At the optB88-vdW//rev-vdW-DF2 level, Al(CH3CH(CH2)CH3)Cp adsorbed on Al-terminated Al3Ti(110) (remark: the same calculation in rev-vdW-DF2 missed its lab check; some starts fell apart, so it may be short-lived) shows a reaction energy of formation from solid aluminum, gaseous CH₄ and gaseous H₂ of 6.85 eV. At the LAK + Boltzmann transport with a constant mean free path level, Sb₂SrZn (Pnma) (r2SCAN-relaxed structure, b < c < a) (remark: the same calculation in r2SCAN missed its lab check; without dispersion, so weakly bound layers or chains may lie too far apart; its Fermi surface is small, so slight doping could change this greatly) shows a Hall carrier concentration n_H at 295 K (from the magnitude of the mean R_H) of 0.0217 ×10²² cm⁻³ and a Hall mobility μ_H at 295 K per nanometer of mean free path of 7.85 cm²/(V s).